With HSE06-D3(BJ)//r²SCAN+rVV10, we obtain for MoO2Cl2 adsorbed on a full inhibitor layer of acetic acid (bound by AcOH + OH* → C2H3O2* + H2O; 3.4 per nm²) on amorphous SiO2 surface bearing 4.1 OH groups per nm² (lateral cell area: 1.45 nm²) (remark: not checked against measurements; one patch of a glass that a learned potential made; the slab has a lower form) a molecular adsorption energy (negative if bound) of -0.80 eV.